First-principles data

Formula, Symmetry, System, Functional, Mean nearest-neighbour distance [Å], Film thickness t from the outermost nuclear positions [Å], Shortest interatomic distance d_min [Å]
NiHfAs2, "Pnma, orthorhombic", "(001) surface, 13.0 Å thick film", DFT-r2SCAN, 2.444, 11.97, 2.353